zinc blende GeC (F-43m); PBEsol; total-energy difference E − E_P63mc: 0.41 meV atom⁻¹
wurtzite ZnS, initial structure: wurtzite; PBEsol; total-energy difference E − E_P63mc: 1.44 meV atom⁻¹
rock-salt GaTe (Fm-3m); LDA (remark: doubtful: it includes the strain energy of another functional's geometry); total-energy difference E − E_P63mc: 37.00 meV atom⁻¹
zinc blende GaN (F-43m); PBE+D3(BJ); total-energy difference E − E_P63mc: -264.8 meV atom⁻¹
SnC (P3m1); LDA (remark: doubtful: it includes the strain energy of another functional's geometry); total-energy difference E − E_P63mc: 0.15 meV atom⁻¹
3R-GaSe; PET-MAD-S 1.6 (machine-learned potential) (remark: doubtful: it includes the strain energy of another functional's geometry); total-energy difference E − E_P63mc: 0.38 meV atom⁻¹
SnS2 (Fd-3m); optB88-vdW (remark: doubtful: it includes the strain energy of another functional's geometry); total-energy difference E − E_P63mc: 2.78 meV atom⁻¹
Zn2SSe (R3m); PW91 (remark: doubtful: it includes the strain energy of another functional's geometry); total-energy difference E − E_P63mc: -1.93 meV atom⁻¹
greenockite (CdS), initial structure: wurtzite; r2SCAN; total-energy difference E − E_P63mc: -1.38 meV atom⁻¹
SiC (P3m1); Vashishta (force field); total-energy difference E − E_P63mc: 0.06 meV atom⁻¹
MoN (I4/mmm); PBEsol (remark: doubtful: it includes the strain energy of another functional's geometry); total-energy difference E − E_P63mc: 327.5 meV atom⁻¹
9R-BaMnO3 (R-3m); MACE-MPA-0+D3(BJ) (machine-learned potential) (remark: not the ground state); total-energy difference E − E_P63mc: -1.20 meV atom⁻¹